crystal & case & functional & remark & energy change on moving the solute from its most stable bulk W site to the most stable segregation site (negative if bound) [eV] \\
\hline
Cu at the Σ3 (111) symmetric tilt boundary about [1-10] in bcc W & solute concentration per unit boundary area: 1.44 nm⁻² & DFT-PBEsol & the same calculation in r2SCAN missed its lab check & -1.30 \\